Calculated properties

Task: estimate the result of a mean-field microkinetic model on rev-vdW-DF2 (worse than guessing on published processes) for thermally activated (plasma-free) ALD of Ti₅Si₃ on Ti₅Si₃(0001) exposing both Si and Ti, exposures in the order TiCl₄, SiCl₄, H₂ (doses: 10 Pa for 2 s then 100 Pa for 10 s then 100 Pa for 10 s, with 5 s purges) (remark: this model missed its lab check; some by-products' volatility is assumed; etching; that may be false, as this functional puts deposition too far uphill).
Answer: net Si growth per cycle (200 °C) -0.12 atoms/nm², net Ti growth per cycle (200 °C) -0.20 atoms/nm², net Si growth per cycle (300 °C) -1.1 atoms/nm² and net Ti growth per cycle (300 °C) -1.9 atoms/nm²